Simulation summary

| Compound | Case | Method | Remark | Change in the ferromagnetic slab's spin moment on coating [μB per molecule] |
|---|---|---|---|---|
| adsorbate-free Ni(111) surface | ordered monolayer of the phosphonic acid C11H23O3P (R-PO(OH)2 → RPO3H* + ½ H2, R = undec-10-enyl), 3.21 molecules per nm², 1 per cell | BEEF-vdW on rev-vdW-DF2 geometries | not checked against measurements; uncertain by about 0.2 μB | 0.3 |